Computed values

r2SCAN+rVV10 run on clean Al(111), surface Al atom (bonded to 9 Al, and to O of the adsorbate; 0.1 Å above the adsorbate-free surface's top heavy atom; one of 3 alike) beside reacted O3 (split into 3 × O (on Al)), adsorption density 0.91 nm⁻² (remark: other products may be lower) finished: min. Al-Al bond distance = 2.77 angstrom, longest Al-Al bond distance = 2.88 angstrom, Al(surface)-O(adsorbate) bond distance = 1.83 angstrom